- Si-site As at the (011) twin boundary in the C54 phase of TiSi2, most stable site, one solute atom per 1.13 nm², with a the shortest axis and c the longest: r2SCAN distance between the arsenic solute and its closest titanium neighbor 2.55 Å, distance between the arsenic solute and its closest silicon neighbor 2.56 Å, net Bader charge of the As solute -0.98 e, As solute Voronoi volume 14.9 Å³